Calculated properties

Within RPBE at r2SCAN's lattice, C on As's site next to Ga on As's site in zinc-blende GaAs [F-43m] (charge -1, Cs symmetry) (remark: the structure may be metastable in r2SCAN; may depend on the cell's size and k-points) is found to have an average C–Ga bond length over 4 bonds to the defect C of 2.037 Å.